Calculated properties

We ran DFT-r2SCAN on WCoB (space group P-62m) and found that its G is 183.4 GPa and its elastic modulus is 465 GPa. We ran DFT-r2SCAN on YNiSi (space group Pnma) and found that its G is 66 GPa and its elastic modulus is 167 GPa. We ran DFT-r2SCAN on ScV2B4 (space group Immm) and found that its G is 215 GPa and its elastic modulus is 498 GPa. When BaCdTl (space group P63/mmc) is calculated with DFT-r2SCAN, the G is 19 GPa and the elastic modulus is 46 GPa. We ran r²SCAN+rVV10 on CsTlPb2F6 (space group Pmc21) and found that its G is 7 GPa and its elastic modulus is 20 GPa. We ran r²SCAN+rVV10 on Na2Au (space group I4/mcm) and found that its G is 13 GPa and its elastic modulus is 33 GPa. We ran DFT-r2SCAN on Y3C4S (space group I4/mmm) and found that its G is 36 GPa and its elastic modulus is 96 GPa. When GdGaAl (space group P63/mmc) is calculated with DFT-r2SCAN, the G is 53 GPa and the elastic modulus is 129 GPa. We ran r²SCAN+rVV10 on LaPtAu (space group Imma) and found that its G is 40 GPa and its elastic modulus is 109 GPa. When Li2LuBe2As3 (space group R-3m) is calculated with r²SCAN+rVV10, the G is 54.1 GPa and the elastic modulus is 130 GPa. When Cs2PtC2 (space group P-3m1) is calculated with DFT-r2SCAN, the G is 15 GPa and the elastic modulus is 41 GPa. We ran DFT-r2SCAN on LiAl2SbO6 (space group R-3) and found that its G is 122 GPa and its elastic modulus is 304 GPa. When KAuSb (space group P63/mmc) is calculated with DFT-r2SCAN, the G is 14 GPa and the elastic modulus is 36 GPa. When CsScTi2O6 (space group C2/m) is calculated with r²SCAN+rVV10, the G is 35 GPa and the elastic modulus is 91 GPa. When ReRuAl2 (space group P4/nmm) is calculated with DFT-r2SCAN, the G is 128.2 GPa and the elastic modulus is 322 GPa. When CeRh2In (space group I4/mmm) is calculated with DFT-PBE, the G is 27.1 GPa and the elastic modulus is 76 GPa.